Simulation summary

formula  symmetry  method  remark  result
Cu3O2  Cmmm  r2SCAN  -  cell volume per atom 15.5 A^3/atom
Zr5O3  P-62m, #189  r2SCAN  -  crystallographic density D_x 6.63 g cm⁻³; decomposition energy (negative if stable) 91 meV atom⁻¹; cohesive energy of the solid 6.75 eV/atom
CaTiC  P4/nmm  r2SCAN  -  ΔE_f -0.62 eV/atom
Li2FeF4  P-42m, #111  r2SCAN+U  the magnetic order is undecided  magnetization M 0.00 Bohr magnetons per atom